r²SCAN+rVV10 run on RbH₂SBr [Pmma] finished: H NQCC (absolute value) = 0.129 MHz, highest H NQR frequency = 0.102 MHz, Vzz(S) = -19.7 ×10²¹ V/m², asymmetry parameter η of the S EFG tensor = 0.68, S NQCC (absolute value) = 33.0 MHz, highest S NQR frequency = 17.7 MHz
DFT (r2SCAN) run on BaZnIn₂Ge [Imm2] finished: Zn NQCC (absolute value) = 7.32 MHz, highest Zn NQR frequency = 2.03 MHz, Vzz(Ge) = -2.92 ×10²¹ V/m², asymmetry parameter η of the Ge EFG tensor = 0.37, Ge NQCC (absolute value) = 13.9 MHz, highest Ge NQR frequency = 2.28 MHz
DFT (r2SCAN) run on Zn₂MnWN₄ [I-42m] finished: Mn NQCC (absolute value) = 34.0 MHz, highest Mn NQR frequency = 10.2 MHz, Vzz(W) = -3.30 ×10²¹ V/m², asymmetry parameter η of the W EFG tensor = 0.01, Vzz(N) = -1.46 ×10²¹ V/m², asymmetry parameter η of the N EFG tensor = 0.84
DFT (r2SCAN) run on CuVF₆ [I4/mmm] finished: V NQCC (absolute value) = 5.34 MHz, highest V NQR frequency = 1.14 MHz
DFT (r2SCAN) run on MnB₂ [Pmmn] finished: B NQCC (absolute value) = 0.584 MHz, highest B NQR frequency = 0.294 MHz
DFT (r2SCAN) run on Ti₄CoIr₃ [I4/mmm] finished: Co NQCC (absolute value) = 15.6 MHz, highest Co NQR frequency = 3.35 MHz
DFT (r2SCAN) run on SrCu₂(BO₃)₂ [I-42m] finished: Cu NQCC (absolute value) = 31.7 MHz, highest Cu NQR frequency = 16.0 MHz, Vzz(B) = 2.59 ×10²¹ V/m², asymmetry parameter η of the B EFG tensor = 0.03, B NQCC (absolute value) = 2.54 MHz, highest B NQR frequency = 1.27 MHz
DFT (r2SCAN) run on Ni₃InSnS₂ [R-3m] finished: In NQCC (absolute value) = 402 MHz, highest In NQR frequency = 67.1 MHz, Vzz(Sn) = -26.9 ×10²¹ V/m², asymmetry parameter η of the Sn EFG tensor = 0.00, Vzz(S) = -2.53 ×10²¹ V/m², asymmetry parameter η of the S EFG tensor = 0.00
DFT (r2SCAN) run on Sc₂Pt₄InGe [Amm2] finished: Ge NQCC (absolute value) = 31.3 MHz, highest Ge NQR frequency = 5.02 MHz
DFT (r2SCAN) run on Pd₅ZnS [P4/mmm] finished: S NQCC (absolute value) = 0.905 MHz, highest S NQR frequency = 0.453 MHz
r²SCAN+U+rVV10 run on NaIn₂VCl₆ [Pnnm] finished: In NQCC (absolute value) = 26.2 MHz, highest In NQR frequency = 4.29 MHz, Vzz(V) = 7.10 ×10²¹ V/m², asymmetry parameter η of the V EFG tensor = 0.24, V NQCC (absolute value) = 8.93 MHz, highest V NQR frequency = 1.90 MHz
DFT (r2SCAN) run on HfTi₂Ge [Cmcm] finished: Ge NQCC (absolute value) = 6.06 MHz, highest Ge NQR frequency = 1.00 MHz
DFT (r2SCAN) run on NiIrGaAl [P4mm] finished: Ga NQCC (absolute value) = 8.15 MHz, highest Ga NQR frequency = 4.07 MHz, Vzz(Al) = 0.05 ×10²¹ V/m², asymmetry parameter η of the Al EFG tensor = 0.00, Al NQCC (absolute value) = 0.176 MHz, highest Al NQR frequency = 0.053 MHz
DFT (r2SCAN) run on Na₂Zr₄(AsO₄)₃(PO₄)₃ [R32] finished: As NQCC (absolute value) = 9.33 MHz, highest As NQR frequency = 4.87 MHz, Vzz(P) = 0.67 ×10²¹ V/m², asymmetry parameter η of the P EFG tensor = 0.19
DFT (r2SCAN) run on La₂IrIn [Cmcm] finished: In NQCC (absolute value) = 295 MHz, highest In NQR frequency = 49.0 MHz
DFT (r2SCAN) run on VMoRu₂ [P4/mmm] finished: Mo NQCC (absolute value) = 0.591 MHz, highest Mo NQR frequency = 0.177 MHz, Vzz(Ru) = -0.13 ×10²¹ V/m², asymmetry parameter η of the Ru EFG tensor = 0.00, Ru NQCC (absolute value) = 1.39 MHz, highest Ru NQR frequency = 0.418 MHz